Computed values

ScP (#187), +3% uniaxial strain along [11-20], other dimensions held by WC → density of states within about 0.2 eV of the Fermi energy 0.185 states/eV per atom, average v$_{F}$ 3.902 10⁵ m/s
Hf3InO (Cmcm), +3% biaxial strain in the (001) plane by GGA-PBEsol → density of states within about 0.2 eV of the Fermi energy 0.524 states/eV per atom, E$_{strained}$ − E$_{unstrained}$ 21.27 meV per atom, average in-plane stress (σ$_{xx}$ + σ$_{yy}$)/2 (tensile > 0) 5.885 GPa
Cd$_{2}$SnCuS$_{4}$ (#44) by r²SCAN+rVV10 → density of states within about 0.2 eV of the Fermi energy 0.260 states/eV per atom
ordered Cd$_{0.8}$Hg$_{0.2}$Se$_{0.2}$Te$_{0.8}$ (#107) by DFT-LDA → density of states within about 0.2 eV of the Fermi energy 0.423 states/eV per atom
SnBiTe$_{3}$ (#11) by GGA-PBEsol → density of states within about 0.2 eV of the Fermi energy 0.401 states/eV per atom
Mg$_{2}$Ir$_{2}$Ga$_{3}$ (#12), +1.2% biaxial strain in the (001) plane by GGA-PBEsol → density of states within about 0.2 eV of the Fermi energy 0.391 states/eV per atom, average in-plane stress (σ$_{xx}$ + σ$_{yy}$)/2 (tensile > 0) 1.603 GPa
Ga4N2PSb (Amm2) by LAK → density of states within about 0.2 eV of the Fermi energy 0.127 states/eV per atom
B2 SnTe, at 8 GPa by GGA-PBEsol → density of states within about 0.2 eV of the Fermi energy 0.599 states/eV per atom, average v$_{F}$ 10.18 10⁵ m/s